We ran PBE+D3(BJ) on monoclinic NbO2S2Ta (Cm, #8) and found that its lattice parameter a is 11.34 angstrom, its unit cell dimension b is 3.166 angstrom, its lattice constant c is 5.298 angstrom, its density is 6.458 g/cm3, its mean nearest-neighbour (NN) spacing is 2.185 angstrom and its ∠(a, c) of the conventional cell is 90.03 degrees.
When orthorhombic AuCe4Cu2Pd (Pmmm, #47) (under 4 GPa pressure) is calculated with MACE-MPA-0 (machine-learned potential), the cell volume per atom is 20.3 Å³/atom.
We ran PBEsol on monoclinic AgAuPb3 (C2, #5) (uniaxial strain ∥ [001]: -4.5%, transverse dimensions constant) and found that its N(E) within ~0.2 eV of EF is 0.412 states/eV per atom and its stress along the uniaxial loading direction (positive for tension) is -3.738 GPa.
When orthorhombic Ag2GePbSe4 (Ama2, #40) (at the lattice parameters of Ag2PbGeS4) is calculated with optB88-vdW, the calculated band gap is 0.53 eV.